| Compound | Space group | Case | Theory | Formation energy with respect to competing phases (LDA) [meV per atom] |
|---|---|---|---|---|
| TiGeSe | P4/nmm, #129 | compare: mixture | LDA against the same mixture | -17 |
| ThBa2C6 | C2/c, #15 | compare: mixture | LDA against the same mixture | 215 |